{"formula": "α-cristobalite SiO₂(101) surface with 2.4 OSi(CH3)3 and 2.4 OH groups per nm²", "case": "O atom (in CH2O; bonded to C, and to Si of the surface; accepting an H bond from O) of reacted HCHO (turned into C2H5O (with CH3 from the slab, on Si)), coverage 0.61 per nm²", "xc": "r2SCAN ΔSCF on r2SCAN+rVV10 geometries", "remark": "its lab check passed, but had no case like this; one of several forms of this termination; other products may be lower", "O 1s core-level binding energy (CLBE, from the surface's pre-adsorption vacuum level, aligned to one measured peak) [eV]": 537.18, "O 1s binding energy shift relative to the substrate peak [eV]": -0.09, "initial-state contribution to the O 1s core-level shift relative to the substrate peak [eV]": 0.11, "final-state (screening) contribution to the O 1s binding energy shift from the substrate line [eV]": -0.20}
{"formula": "hydroxylated monoclinic HfO2(-111), with 2.3 terminal OH and 2.3 bridging OH per nm²", "case": "surface O atom (bonded to H and Hf, and to Ti of the adsorbate; accepting an H bond from O; 0.1 Å above the adsorbate-free surface's top heavy atom) beside intact adsorbed Ti(OiPr)4, coverage 0.57 per nm²", "xc": "HSE06 ΔSCF on r2SCAN+rVV10 geometries", "remark": "its lab check passed, but had no case like this", "O 1s core-level binding energy (CLBE, from the surface's pre-adsorption vacuum level, aligned to one measured peak) [eV]": 536.57, "O 1s binding energy shift relative to the substrate peak [eV]": 1.37}